{"compound": "Au2Gd", "space_group": "I4/mmm", "method": "r2SCAN", "modulus of rigidity [GPa]": 33, "Young's modulus (Y) [GPa]": 90}
{"compound": "MgN4Ti3", "space_group": "Cmmm", "method": "r2SCAN", "volume per atom [A^3/atom]": 9.5}
{"compound": "(211)-oriented samarium stannate surface", "space_group": "Fd-3m", "method": "r2SCAN", "remark": "perhaps lowered by a distortion", "surface formation energy [J m-2]": 1.93}
{"compound": "Ba2SnTe5", "space_group": "Pnma", "method": "HSE06", "calculated energy gap [eV]": 0.20}
{"compound": "AlFe3Pt4", "space_group": "P4/mmm", "method": "r2SCAN", "density ρ [g/cm³]": 14.41, "E_hull (compound itself excluded from the hull) [meV per atom]": 16, "cohesive energy (E_coh) [eV/atom]": 5.56, "electronic density of states at the Fermi level N(EF) [per eV per atom]": 0.45}
{"compound": "Au5La2Sn3", "space_group": "P-4m2", "method": "r2SCAN", "E_form [eV/atom]": -0.65}
{"compound": "Co2Ga3Na", "space_group": "Cmcm", "method": "r2SCAN", "bulk elastic modulus [GPa]": 73}
{"compound": "Nb2S4Se2W", "space_group": "Cm", "method": "r2SCAN+D4", "modulus of rigidity [GPa]": 30, "Young's modulus (Y) [GPa]": 75}
{"compound": "(11-20)-oriented Ba3O9TiWZn surface", "space_group": "P3m1", "system": "against: InP", "method": "band alignment (HSE06, as a correction to r2SCAN)", "remark": "about 1.4 eV less on a face of like energy", "HSE06 hole injection barrier from InP [eV]": 1.44, "HSE06 limiting barrier height from InP at the most stable surface [eV]": 1.44}
{"compound": "(010)-oriented CsGdHgTe3 surface", "space_group": "Cmcm", "method": "band alignment (HSE06, as a correction to r2SCAN+rVV10)", "HSE06 limiting barrier height for carriers from InP [eV]": -2.42, "hybrid-functional (HSE06) hole barrier ΔEv from InP for the most stable surface [eV]": -2.42, "HSE06 conduction band offset relative to InP for the most stable surface [eV]": 2.73}
{"compound": "(10-11)-oriented Cu2P2Y surface", "space_group": "P-3m1", "method": "r2SCAN", "WF [eV]": 4.41}
{"compound": "Hg3S2Se", "space_group": "Cc", "method": "r2SCAN", "magnetic moment [μ_B/atom]": 0.00}
{"compound": "In2P4SnZn", "space_group": "I-4", "method": "derived from HSE06, and from the study of doping limits (r2SCAN, against HSE06's band edges)", "width of the Fermi-level window between the doping limits [eV]": 0.99}
{"compound": "(110)-oriented NTlY3 surface", "space_group": "Pm-3m", "method": "r2SCAN", "surface formation energy [J m-2]": 1.39}
{"compound": "N4Sr4U", "space_group": "C2/m", "method": "r2SCAN+rVV10", "volume per atom [A^3/atom]": 20.1}
{"compound": "La6P5", "space_group": "C2/m", "method": "r2SCAN+rVV10", "E_form [eV/atom]": -1.66}